With HSE, we obtain for a Sn–As defect pair (SnSi–AsSi) in α-quartz silica (charge 0, spin 1/2, about C1 symmetry, nucleus: Si with 4 O at 1.60 to 1.63 Å, 3.18 Å from the atom with the most spin) (remark: this charge is never the stable one; the isotropic part lacks core polarization) a ²⁹Si isotropic hyperfine coupling constant of -6.21 MHz and an anisotropic ²⁹Si hyperfine constant b (A∥ = a + 2b) of -2.20 MHz. With HISS, we obtain for a S–In defect pair (SSi–InSi) in silicon (Si) (spin-polarized, total moment 0 μB at charge state +1 and 1 μB at charge state 0) (remark: from an extrapolated curve; such barriers missed their lab check, and real ones can be far lower) a classical thermal barrier for electron capture from the 1D configuration-coordinate model, starting charge state +1 of 0.12 eV. Calculations on Zn substituting for Al at the (211) twin boundary in θ-CuAl2 (substituting on the most open Al site, one solute atom per 0.74 nm²) with r²SCAN (remark: not checked against measurements) yield a bulk-to-segregation-site energy difference for the solute, substitutional in bulk CuAl2 as reference (negative = exothermic segregation) of -0.12 eV. Calculations on the reaction Ir(CH2CHCHCH2)(Cp)* → Ir(CH2CHCHCH2)* + (Cp)* on Ir(111) precovered with 5.6 CO per nm² (slab area 1.61 × 10⁻¹⁴ cm² per cell) with harmonic transition-state theory on RPBE//rev-vdW-DF2 (remark: any barrier to entering the layer is left out; the saddle is mainly another motion than the bond's breaking; may be too fast, as any rise to the separated fragments isn't counted) yield a base-10 logarithm of the reaction probability per incident gas molecule at 300 °C, if not blocked by the layer of -27.0. Calculations on a complex of a vanadium substitutional on Si and a C-on-Si antisite in 4H-silicon carbide (P6_3mc, No. 186) (4H polytype, charge 0, spin 1/2, on the quasi-cubic site of Si and the quasi-cubic site of Si, about C1 symmetry, nucleus: Si with 4 C at 1.87 to 1.89 Å, 3.14 Å from the atom with the most spin) with HSE (remark: the isotropic part lacks core polarization) yield a smallest-magnitude principal value of the ²⁹Si hyperfine tensor of -26.9 MHz, a ²⁹Si principal hyperfine coupling constant (intermediate in magnitude) of -27.2 MHz and a ²⁹Si A-tensor eigenvalue of greatest magnitude of -33.6 MHz. Calculations on a Zn atom (bonded to 3 O; to 4 O without the defect; 1.93 Å from the defect) at an O vacancy (charge 0; the missing O was bonded to 4 Zn; nearest metals Zn at 1.7 Å, Zn at 1.8 Å, Zn at 1.9 Å, Zn at 2.1 Å and Zn at 3.2 Å) in amorphous In-Zn-O with In:Zn = 1:5 with r²SCAN (remark: not checked against measurements; a learned potential made the glass; it may ionize in a larger cell; with the core hole its sign may differ) yield an initial-state Zn 1s core-level shift (CLS) from the mean Zn binding energy in the defect-free film of 0.74 eV and a ΔE_B(Zn 1s, initial state) with respect to the same site in the defect-free cell of 0.66 eV. Calculations on Cl-exchanged β-Si3N4(10-10) (initially 4.5 NH2 and 4.5 NH per nm², 0.8 NH2 per nm² replaced by Cl) (periodic surface cell, 1.32 nm² in area) with r2SCAN+rVV10 (remark: from a provisional projection) yield an initial mean ICOHP of intact Si–N backbonds, surface Si later bonded to 1 added Cl of -8.15 eV and a final-state average ICOHP of the unbroken back bonds to N of surface Si atoms having 1 added Cl neighbours of -8.34 eV. With PBEsol ΔSCF on r2SCAN geometries, we obtain for Ge on In's site next to Zn on In's site in bixbyite In2O3 (Ia-3) (charge 0, on the In site with 6 O at 2.18 Å and the In site with 6 O at 2.13 to 2.23 Å, atom: O with 1 Ge at 1.88 Å and 2 In at 2.15 to 2.21 Å, 1.9 Å from the defect) (remark: such values missed their lab check) an O 1s core-level shift relative to the perfect crystal of -0.14 eV. With RPBE on rescaled r2SCAN geometries, we obtain for a freestanding 2.35 nm (112) film of Al3Hf intermetallic (I4/mmm, No. 139) (Al3Ti-type (D0₂₂), 10 atomic layers, at 300 K, current direction [1-10]) (remark: not checked against measurements) a ballistic-limit G/W of 8.88 G₀/nm, an area-specific ballistic conductance G_bal/A of 0.289 ×10¹⁵ S/m², a bulk-normalized ballistic conductance per area of 0.637 and a CRTA conductivity divided by the bulk value at identical τ of 0.342. With r2SCAN with semicore states, we obtain for a Ga atom (bonded to 4 O at 1.79 to 1.93 Å) in a-In–Ga–Zn–O with cation ratio In:Ga:Zn = 3:2:1 (quenched sample no. 4, free of defects) (remark: such values missed their lab check; a learned potential made the glass) a C_Q(⁷¹Ga) of 23.8 MHz. With r2SCAN ΔSCF, we obtain for a Si substitutional on Sb (SiSb) in gallium antimonide (GaSb) (charge -1, atom: Ga with 1 Si at 2.43 Å and 3 Sb at 2.68 to 2.69 Å, 2.4 Å from the defect) (remark: such values missed their lab check, which had only other elements; one k-point can split like atoms by about 0.3 eV) a Ga 2p core-level shift relative to the perfect crystal of -0.40 eV, an initial-state Ga 2p binding-energy shift with respect to the pristine crystal of -0.40 eV and a final-state contribution to the Ga 2p core-level shift relative to the perfect crystal of 0.00 eV. Calculations on Zn_2/hydroxylated α-Al2O3(0001) with 15.3 μ-OH per nm² (most stable cluster geometry obtained, surface reaction not included) with HSE06+D3(BJ)//r2SCAN+rVV10 (remark: the same calculation in r2SCAN+rVV10 missed its lab check) yield a cluster binding energy per atom vs. separated adatoms on the surface (positive = bound) of 0.02 eV, an E_(N−1) + E_1 − E_N (adsorbed clusters and isolated adatom) of 0.04 eV and an average binding energy per atom of the supported cluster, free-atom reference (positive = bound) of 0.38 eV. With transition-state theory on rev-vdW-DF2//r2SCAN+rVV10, we obtain for the reaction C(CH3)3* → H* + CH2C(CH3)2(g) (β-hydride elimination; the group's β H atom goes to a surface As atom that is bonded to its site) at two bonded surface atoms (Ga-C(CH3)3 and bare As) on otherwise clean GaAs(111)A-2×2 (1.66 nm² cell) (remark: not checked against measurements) a log10 of the rate constant in s⁻¹ at 400 °C of -1.5, a log10 of the rate constant in s⁻¹ at 550 °C of 1.1 and a log10 of the rate constant in s⁻¹ at 700 °C of 3.0. Calculations on splitting of Zn(C2H5)2* into Zn(C2H5)* and C2H5* on the (110) face of molybdenum with preadsorbed iodine at 5.3 × 10¹⁴ cm⁻² (slab area 1.12 × 10⁻¹⁴ cm² per cell) with harmonic transition-state theory on optB88-vdW//rev-vdW-DF2 (remark: the same calculation in rev-vdW-DF2 missed its lab check on clean surfaces' barriers; may be too fast, as any rise to the separated fragments isn't counted) yield a lg(k_fwd/s⁻¹) at 200 °C of 11.6, a lg(k_fwd/s⁻¹) at 300 °C of 11.8, a lg(k_fwd/s⁻¹) at 400 °C of 11.9 and a base-10 logarithm of the reaction probability per incident gas molecule at 300 °C, if not blocked by the layer of 0.0. Calculations on Si-O bond breaking by aqueous HF/HCl etchant in the Si(CH3)2(OH)-OSiH3 cluster model of low-k carbon-doped oxide (explicit solvation by 3 extra waters, 1 molar etchant in preassociated form, associative channel) with r2SCAN-D4/SMD//B3LYP-D4 (remark: this method missed its lab check) yield a ΔG‡ at 25 °C (maximum rise in G from the reactants or any prior minimum) of 65.8 kJ mol⁻¹ and a log10(k_Eyring/s⁻¹) per bond at 25 °C with 1 mol/L pre-associated etchant of 1.3. Calculations on the band of the bend of OH bonded to Ga and Hf (the higher in wavenumber of 2 such; one mode per cell) at the reacting site after the step O-H* + HfCl4 → O-HfCl3* + HCl on amorphous InGaZnO4 with 6.9 OH/nm² (computational cell 1.2 nm² in area) with r2SCAN+rVV10 (remark: such values missed their lab check in r2SCAN+rVV10; one small patch, and a learned potential made the glass; the product may have lower forms) yield a harmonic vibrational wavenumber ν̃ of 884 cm-1 and a harmonic vibrational frequency upon H-to-D isotopic substitution of 695 cm-1. Calculations on the reaction Sn* + 4 F* + CH3SH(g) → Sn vacancy + SnF3(SCH3)(g) + HF(g) at a top Sn atom (originally bonded to 5 O and 1 F) on fluorinated rutile SnO2 (110) facet with 9.3 × 10¹⁴ F atoms/cm² (periodic surface cell, 1.29 nm² in area) with ωB97M-V//r2SCAN+rVV10 (remark: r2SCAN+rVV10 missed its lab check on which materials etch; sensitive to the slab's thickness) yield a net reaction energy per atom removed of 5.62 eV. With RPBE on r2SCAN+rVV10 geometries, we obtain for an MFM capacitor at V = 0 (film: Pca21 ZrO2 (001), both electrodes: Mo (110)) (8 cation planes thick, bcc Mo strained to fit the film, abrupt single-domain model, polarization counted from cubic fluorite, with 1/2 F added for each outermost cation at its top interface, at the bottom electrode) (remark: the same calculation in r2SCAN+rVV10 missed its lab check; includes any change in the interface's bonding) a Δφ_Bn on switching P from pointing toward the electrode to pointing away from it of -0.01 eV. With rev-vdW-DF2 on r2SCAN+rVV10 geometries, we obtain for the reaction Si-O + NH3 → Si-NH2 + H-O of one molecule with one Si-O bond in amorphous Si44O66 cell representing SiOₓ at x = 1.5 (representative scissile bond of 1.63 Å, attacked Si center 4-fold coordinated by O, departing O 2-fold by Si with a bond angle of 156°) (remark: not checked against measurements; the glass is a bond-switching model) a reactant complex energy with respect to the isolated molecule and the empty glass of -0.28 eV. Calculations on interstitial O atom in the vicinity of the a-Al2O3/a-In3GaZn2O8 interface (2.5 Å into the amorphous In3GaZn2O8 from interface 2, bonded to 1 Ga + 2 In + 1 Zn at charge +1, bonded to 3 In + 1 Zn at charge -2) with HSE (remark: one site in one model; the defect moves or rebonds away from this site; not converged with the cell's size; this method missed its lab check) yield a Hubbard U of the defect level, U_eff, with q = 0 as the middle charge state of 1.73 eV. With GGA-PBEsol, we obtain for Y- and H-doped o-HfO2 (Pca2₁), Y on 6.25% of cation sites and H on 3.12% of anion sites (unstressed, one Hf30Y2O62H2 SQS, uniform polarization inversion, polar → tetragonal → reversed polar) (remark: the same calculation in r2SCAN+rVV10 missed its lab check; real films switch at far lower fields) an intrinsic coercive field for forward switching, from the steepest slope of the energy path of 15.9 MV/cm and an E_c,int from the path's maximum slope, backward direction of 14.1 MV/cm. Calculations on Pt on Al's site in wurtzite AlN (P63mc) (charge -2, spin 1/2, about C1 symmetry, nucleus: Pt with 3 N at 2.06 to 2.18 Å, part of the defect and with the most spin) with r2SCAN on HSE06 geometries yield a net spin within the atom's Voronoi cell of 0.589 electrons. With LAK ΔSCF on r2SCAN geometries, we obtain for a Ga atom (neighbours O at 1.79, 1.84, 1.88 and 1.90 Å; nearest metal Zn at 2.89 Å; 2.29 Å from the defect) at interstitial H (charge +1; as a hydroxyl; nearest metals Ga at 2.3 Å, Zn at 2.4 Å, Ga at 2.5 Å, Ga at 2.5 Å and Zn at 2.6 Å) in amorphous Ga-Zn-O with Ga:Zn = 2:1 (remark: not checked against measurements; a learned potential made the glass; without the cell's charged background, about 0.2 eV higher per unit of positive charge) a Ga 2p binding energy relative to the average for gallium in the defect-free film of 0.23 eV. With r2SCAN+rVV10, we obtain for Y dopant on the Hf site at the 180° (010) domain wall in orthorhombic Pca2_1 HfO2 (tetragonal pattern kept, polar layers in register, -2% biaxial strain transverse to the polar axis, charge -1, defect at (0, 0, 0) (non-polar parent cell), 1 defect per 52 Å² of wall, path with O staying inside its cation tetrahedron) (remark: not checked against measurements) an activation energy for motion of an equal area of pristine domain wall of 0.163 eV. Calculations on the production of NiPr2⁻ plus YCl2 by dissociative attachment of a free electron to vapor-phase YCl2(NiPr2) with ωB97M-V//ωB97X-D3(BJ) (remark: not checked against measurements) yield an E_th (thermochemical, 0 K) of 3.23 eV. Calculations on a Li substitutional on Ta (LiTa) in tantalum nitride (TaN) (P-6m2, No. 187) (Δμ_i ≤ 0 and vacancy E_f ≥ 0 as the only bounds on the rich limits, no limits from other compounds) with RPBE on r2SCAN geometries (remark: not checked against measurements; a structure wasn't relaxed in its final electronic state) yield a dissolution energy of Li from bulk Li (Ta-rich) of 1.92 eV and a dissolution energy of Li from bulk Li (N-rich) of 0.03 eV. With harmonic transition-state theory on optB88-vdW//rev-vdW-DF2, we obtain for the reaction CH2N* → CH2* + N* on Al/Ru-terminated RuAl(110) (remark: the same calculation in rev-vdW-DF2 missed its lab check on barriers) a lg(k_fwd/s⁻¹) at 200 °C of -3.8, a lg(k_fwd/s⁻¹) at 300 °C of -0.8, a lg(k_fwd/s⁻¹) at 400 °C of 1.3 and a base-10 logarithm of the per-site reverse rate constant in s⁻¹ at 300 °C and unit coverages of -1.4. With r2SCAN+rVV10, we obtain for a Cl atom (in ClSi; bonded to Si) of reacted SiCl2 (split into ClSi (on W) and Cl (on W)) on pristine tungsten (110) substrate (coverage 0.88 × 10¹⁴ cm⁻²) (remark: other products may be lower) a d_Cl-Si of 2.05 angstrom and a z coordinate relative to the highest non-hydrogen atom of the slab without adsorbate of 3.8 angstrom. Calculations on a Zn atom (bonded to 4 O; 3.37 Å from the defect) at an O vacancy holding one H (charge -1; as H on metal; the missing O was bonded to 2 In and 2 Zn; nearest metals Zn at 1.9 Å, In at 2.1 Å, In at 2.3 Å, Zn at 2.7 Å and Zn at 3.2 Å) in amorphous In-Zn-O with In:Zn = 1:2 with HSE06 on r2SCAN geometries (remark: such values missed their lab check; a learned potential made the glass; it may ionize in a larger cell; metals trap two of the electrons, and in HSE06 such forms are almost never as stable as charge +1) yield a ⁶⁷Zn quadrupolar coupling constant C_Q of 19.1 MHz. With PBEsol on r2SCAN geometries, we obtain for Fe_i in amorphous HfO2 (q = 0, average of the lowest-energy sites of the cells) (remark: not checked against measurements; a learned potential made the glass; charge or spin leaves the guest in some cells; the glass settled further in some cells) an incorporation energy with respect to bulk Fe of 2.43 eV and an E_sol vs. isolated Fe atom of -3.23 eV. With r2SCAN on HSE06 geometries, we obtain for a Fe–F defect pair (FeGa–FN) in gallium nitride (GaN) (charge +1, spin 2, about Cs symmetry, nucleus: Ga with 4 N at 1.91 to 1.96 Å, 3.22 Å from the atom with the most spin, mean of 2 alike) (remark: the isotropic part lacks core polarization; in a test radical the isotropic part was over 25% off the all-electron value) a gallium-69 contact hyperfine constant of 17.3 MHz and a b(⁶⁹Ga) (axial hf term, A∥ = a + 2b) of 1.21 MHz. Calculations on a Zn–Sn defect pair (ZnGa–SnGa) in monoclinic gallium oxide (charge +1, spin 1/2, on the Ga site with 4 O at a mean 1.84 Å and the Ga site with 6 O at a mean 2.00 Å, about Cs symmetry, nucleus: Zn with 4 O at 1.87 to 2.02 Å, part of the defect, 2.02 Å from the atom with the most spin) with PBEsol on HSE06 geometries yield a ⁶⁷Zn quadrupolar coupling constant C_Q of 25.4 MHz and a net spin within the atom's Voronoi cell of 0.041 electrons.